First-principles data

Q: What does r2SCAN give for HoCoSi2 (Cmcm) (remark: metallic, and in good metals electrons carry most of the heat)?
A: The B/G ratio is 2.08, the vl is 5.53 km s⁻¹, the shear wave velocity is 2.99 km s⁻¹, the mean acoustic wave velocity is 3.34 km s⁻¹, the Debye temperature is 395 K and the lower limit of lattice thermal conductivity is 1.0 W/(m·K).

Q: What does r2SCAN give for SnInAg5 (P4/mmm)?
A: The imaginary part of the interband dielectric function at 0.5 eV is 57, the imaginary part of the interband dielectric function at 0.75 eV is 37, the imaginary part of the interband dielectric function at 1 eV is 25, the imaginary part of the interband dielectric function at 1.25 eV is 11, the imaginary part of the interband dielectric function at 1.5 eV is 6.6 and the imaginary part of the interband dielectric function at 2 eV is 8.6.